Simulation summary

Q: What does r2SCAN meta-GGA give for CaYPt10 (Pmmm)?
A: The reflectance (450 nm) is 60 %, the reflectance (550 nm) is 65 %, the reflectance (633 nm) is 67 % and the reflectance (650 nm) is 67 %.

Q: What does r2SCAN meta-GGA give for PdCuAg2 (P4/mmm)?
A: The reflectance (450 nm) is 50 %, the reflectance (550 nm) is 58 %, the reflectance (633 nm) is 64 % and the reflectance (650 nm) is 65 %.

Q: What does r2SCAN meta-GGA give for EuAl4 (I4/mmm)?
A: The reflectance (450 nm) is 61 %, the reflectance (550 nm) is 58 %, the reflectance (633 nm) is 58 % and the reflectance (650 nm) is 57 %.

Q: What does r2SCAN+rVV10 give for Y4SbSe2 (Cmcm)?
A: The reflectance (450 nm) is 30 %, the reflectance (550 nm) is 38 %, the reflectance (633 nm) is 45 % and the reflectance (650 nm) is 46 %.

Task: estimate the r2SCAN meta-GGA result for LaTaNbRu2 (I-4m2).
Answer: reflectance (450 nm) 51 %, reflectance (550 nm) 52 %, reflectance (633 nm) 53 % and reflectance (650 nm) 53 %

Task: estimate the r2SCAN meta-GGA result for IrAu2Sn4 (C2/m).
Answer: reflectance (450 nm) 60 %, reflectance (550 nm) 59 %, reflectance (633 nm) 60 % and reflectance (650 nm) 61 %

Q: What does r2SCAN meta-GGA give for VWSi4 (C2/m)?
A: The reflectance (450 nm) is 48 %, the reflectance (550 nm) is 46 %, the reflectance (633 nm) is 41 % and the reflectance (650 nm) is 40 %.

Task: estimate the r2SCAN meta-GGA result for ScNi4B (P6/mmm).
Answer: reflectance (450 nm) 60 %, reflectance (550 nm) 64 %, reflectance (633 nm) 65 % and reflectance (650 nm) 65 %

Q: What does r2SCAN meta-GGA give for SrAgZn (Imm2)?
A: The reflectance (450 nm) is 71 %, the reflectance (550 nm) is 71 %, the reflectance (633 nm) is 65 % and the reflectance (650 nm) is 64 %.

Task: estimate the r2SCAN meta-GGA result for La6RuIr2Au (R3).
Answer: reflectance (450 nm) 49 %, reflectance (550 nm) 49 %, reflectance (633 nm) 48 % and reflectance (650 nm) 48 %

Q: What does r2SCAN meta-GGA give for RuPt4 (R-3m)?
A: The reflectance (450 nm) is 74 %, the reflectance (550 nm) is 78 %, the reflectance (633 nm) is 79 % and the reflectance (650 nm) is 80 %.

Q: What does r2SCAN meta-GGA give for Mn6NiRh (P4/mmm)?
A: The reflectance (450 nm) is 56 %, the reflectance (550 nm) is 61 %, the reflectance (633 nm) is 60 % and the reflectance (650 nm) is 59 %.

Q: What does r2SCAN meta-GGA give for Ba5MgAg4 (P4/mmm)?
A: The reflectance (450 nm) is 53 %, the reflectance (550 nm) is 37 %, the reflectance (633 nm) is 27 % and the reflectance (650 nm) is 26 %.

Q: What does r2SCAN meta-GGA give for Ni2RhGa3 (P4/mmm)?
A: The reflectance (450 nm) is 42 %, the reflectance (550 nm) is 47 %, the reflectance (633 nm) is 47 % and the reflectance (650 nm) is 47 %.

Task: estimate the r2SCAN meta-GGA result for LaScCo4B4 (P4/mmm).
Answer: reflectance (450 nm) 45 %, reflectance (550 nm) 52 %, reflectance (633 nm) 55 % and reflectance (650 nm) 56 %

Task: estimate the r2SCAN meta-GGA result for AlB2-type DyGa2.
Answer: reflectance (450 nm) 43 %, reflectance (550 nm) 45 %, reflectance (633 nm) 50 % and reflectance (650 nm) 52 %